DFT results

CuMnF$_5$ (C2/c) by r²SCAN -> cell volume per atom 13.2 Å³/atom
Tl$_2$ThCl$_6$ (P312) by r2SCAN+rVV10 -> ρ 4.77 g/cc, atomisation energy per atom 3.99 eV atom⁻¹
NaOs$_2$O$_6$ (Fm$\bar{3}$m) by r²SCAN -> cell volume per atom 12.0 Å³/atom
KNa$_2$Mn$_3$As$_3$ (P4/nmm) by r²SCAN -> ρ 3.99 g/cc, formation energy ΔE$_{cp}$ relative to the most competing phases 4 meV per atom, atomisation energy per atom 3.05 eV atom⁻¹
TiFe6Ge6 (P6/mmm) by r²SCAN -> computed band-gap energy 0.00 eV
SrGa$_2$Se$_4$ (Ama2) by r2SCAN+D3 -> computed band-gap energy 2.41 eV
TlAgSnTe4 (I-4) by r2SCAN+rVV10 -> shear modulus 14 GPa, elastic modulus 37 GPa
GaMoO3 (R-3) by r²SCAN -> total magnetic moment per atom 0.00 Bohr magnetons per atom